With DFT-r2SCAN, we obtain for Ir-193 Moessbauer spectrometry of ZrNi₂Ir intermetallic [P4/mmm, tetragonal] a δIS (Ir, rel. to Ir metal) of 1.14 mm/s.

Calculations on the 193Ir Mössbauer spectrum of Ho4IrIn [F-43m] with DFT-r2SCAN yield a δIS (Ir, rel. to Ir metal) of 2.64 mm/s.

With r2SCAN+rVV10, we obtain for Ir-193 Moessbauer spectrometry of La₆IrP₂Se₃ [C2/m, monoclinic] a δIS (Ir, rel. to Ir metal) of 3.70 mm/s.

Calculations on Ir-193 Moessbauer spectrometry of Mg₆IrCu₅ intermetallic [Cmmm, orthorhombic] with DFT-r2SCAN yield a δIS (Ir, rel. to Ir metal) of 0.34 mm/s.